First-principles data

We ran r2SCAN meta-GGA on diffusive transport of phosphorus in the bulk of molybdenum (remark: this method missed its lab check) and found that its substitutional P energy relative to the most stable P site there is 0.00 eV, its ΔE(P_Mo–V_Mo) vs. the lowest-energy P configuration there is 2.67 eV and its interstitial or interstitialcy P defect energy, with the most stable P state there as zero is 3.84 eV.